{"compound": "TiZrH2", "space_group": "#47", "method": "PBEsol", "length of lattice vector a [angstrom]": 3.023, "b-axis length [angstrom]": 3.099, "lattice parameter c [angstrom]": 4.765, "ρ [g/cc]": 5.250, "average distance from each atom to its closest neighbor [angstrom]": 1.904, "shortest Zr nearest-neighbour distance [angstrom]": 2.013}